Simulation summary

1. LaCo3P2 in C2/m: r2SCAN E_f -0.8 eV/atom
2. Al11S16 in P-4m2: r2SCAN E_f -1.2 eV/atom
3. hexagonal PuH3 in P63/mmc: r2SCAN E_f -0.6 eV/atom [experiment: PuH3 (phase not stated): formation enthalpy = -33 kcal/mol (298 K)]
4. Ba4PtGa3 in Pmm2: r2SCAN E_f -0.6 eV/atom
5. La2TaRh3Ge4 in P-4m2: r2SCAN E_f -0.8 eV/atom
6. BiScBr6 in C2: r2SCAN+rVV10 E_f -1.4 eV/atom
7. Na4ThNp3S8 in R-3m: r2SCAN E_f -1.9 eV/atom
8. ZrAgZn10 in Pmmm: r2SCAN E_f -0.1 eV/atom